Simulation summary

At the r2SCAN level, an O atom (bonded to 2 In and 2 Ga; 2.78 Å from the defect) at an O vacancy holding two H (charge +2; as one H on metal and a hydroxyl; the missing O was bonded to 3 Ga; nearest metals Ga at 2.0 Å, Ga at 2.1 Å, Ga at 2.3 Å, Ga at 2.8 Å and Ga at 3.1 Å) in amorphous In-Ga oxide (In:Ga = 1:2) (remark: such values missed their lab check; a learned potential made the glass) shows a C_Q (e²qQ/h) of ¹⁷O of 1.95 MHz and an EFG tensor asymmetry of 0.51.
At the LAK on r2SCAN geometries level, an O atom (bonded to 2 Ga and 1 Zn; 2.85 Å from the defect) at an O vacancy holding one H (charge +1; as H on metal; the missing O was bonded to 3 Ga; nearest metals Ga at 1.7 Å, Ga at 2.1 Å, Ga at 3.0 Å, Ga at 3.0 Å and Zn at 3.1 Å) in non-crystalline Ga-Zn oxide of metal composition Ga:Zn = 2:1 (remark: such values missed their lab check; a learned potential made the glass) shows a C_Q (e²qQ/h) of ¹⁷O of -4.41 MHz.
At the LAK on r2SCAN geometries level, an O atom (bonded to 1 In and 2 Ga; 3.84 Å from the defect) at interstitial H (charge -1; as a hydroxyl; nearest metals Zn at 2.2 Å, In at 2.4 Å, In at 2.6 Å, In at 2.8 Å and Ga at 3.3 Å) in amorphous In-Ga-Zn-O (In:Ga:Zn = 2:3:1) (remark: such values missed their lab check; a learned potential made the glass; metals trap two of the electrons, and in HSE06 such forms are almost never as stable as charge +1) shows a C_Q (e²qQ/h) of ¹⁷O of 5.07 MHz.
According to r2SCAN, an O atom (bonded to 3 Ga at 1.81 to 2.05 Å) (the lower in coupling of 2 such) in Ga2O3 (amorphous) (sample 8, generated by quenching, no defect introduced) (remark: such values missed their lab check; a learned potential made the glass) has a C_Q (e²qQ/h) of ¹⁷O of 4.92 MHz and an EFG tensor asymmetry of 0.79.
According to r2SCAN, an O atom (bonded to 4 Zn; 3.22 Å from the defect) at an O vacancy holding one H (charge -1; as H on metal; the missing O was bonded to 4 Zn; nearest metals Zn at 1.7 Å, Zn at 1.7 Å, Zn at 1.9 Å, Zn at 2.3 Å and Zn at 3.2 Å) in non-crystalline In-Zn oxide of metal composition In:Zn = 1:2 (remark: such values missed their lab check; a learned potential made the glass; it may ionize in a larger cell; metals trap two of the electrons, and in HSE06 such forms are almost never as stable as charge +1; the sign means little, as η is near 1) has a C_Q (e²qQ/h) of ¹⁷O of 1.15 MHz and an EFG tensor asymmetry of 0.96.
According to LAK on r2SCAN geometries, an O atom (bonded to 4 In; 2.78 Å from the defect) at an O vacancy with one H 2.1 Å away (charge -1; as H on metal; the missing O was bonded to 1 In and 3 Zn; the metals nearest to the vacant site are Zn at 1.6 Å, Zn at 1.9 Å, In at 2.0 Å, Zn at 2.7 Å and Zn at 3.3 Å) in amorphous In-Ga-Zn-O (In:Ga:Zn = 3:1:1) (remark: such values missed their lab check; a learned potential made the glass; it may ionize in a larger cell; metals trap two of the electrons, and in HSE06 such forms are almost never as stable as charge +1) has a C_Q (e²qQ/h) of ¹⁷O of -2.85 MHz.
According to LAK on r2SCAN geometries, an O atom (bonded to 2 In and 2 Ga; 2.99 Å from the defect) at an O vacancy holding two H (charge 0; as two H on metals; the missing O was bonded to 2 In and 2 Ga; nearest metals Ga at 1.8 Å, In at 2.3 Å, Ga at 2.5 Å, In at 2.6 Å and Ga at 3.5 Å) in non-crystalline In-Ga oxide of metal composition In:Ga = 3:1 (remark: such values missed their lab check; a learned potential made the glass) has a C_Q (e²qQ/h) of ¹⁷O of 3.02 MHz.
According to LAK on r2SCAN geometries, an O atom (bonded to 4 Zn; 2.88 Å from the defect) at an O vacancy with one H 2.4 Å away (charge -1; as H on metal; the missing O was bonded to 4 Zn; the metals nearest to the vacant site are Zn at 1.6 Å, Zn at 1.6 Å, Zn at 1.8 Å, Zn at 2.3 Å and Zn at 3.2 Å) in non-crystalline Ga-Zn oxide of metal composition Ga:Zn = 1:5 (remark: such values missed their lab check; a learned potential made the glass; the structure isn't a minimum in HSE06; it may ionize in a larger cell; metals trap two of the electrons, and in HSE06 such forms are almost never as stable as charge +1) has a C_Q (e²qQ/h) of ¹⁷O of -1.99 MHz.